DFT results

Q: What does r²SCAN+U shifted to the HSE06 gap give for HoCrTeO6 (space group P-31c, no. 163) (remark: 4f levels left out)?
A: The photon energy hν at the 1 per micron onset of direct absorption is 4.80 eV, the calculated E_onset − E_g is 0.32 eV, the photon energy hν at the 10 per micron onset of direct absorption is 4.98 eV, the linear absorption coefficient (direct transitions, 589 nm) is 0.00 per μm and the ideal solar cell efficiency η (thickness L = 0.5 μm, direct absorption) is 0.0 %.

Task: estimate the r²SCAN+U+rVV10 shifted to the HSE06 gap result for KUVCl6 (space group P-31c, no. 163).
Answer: photon energy hν at the 1 per micron onset of direct absorption 3.26 eV, calculated E_onset − E_g 0.01 eV, photon energy hν at the 10 per micron onset of direct absorption 3.69 eV, linear absorption coefficient (direct transitions, 589 nm) 0.00 per μm and ideal solar cell efficiency η (thickness L = 0.5 μm, direct absorption) 2.0 %